Simulation summary

Calculations on the Mössbauer hyperfine parameters of 193Ir in La6IrGe2 in P-62m with r2SCAN meta-GGA yield an electric quadrupole splitting at the iridium nucleus of 1.44 mm/s, an electric field gradient V_zz at Ir of 9.33 ×10²¹ V/m² and a quadrupole asymmetry parameter for iridium of 0.00.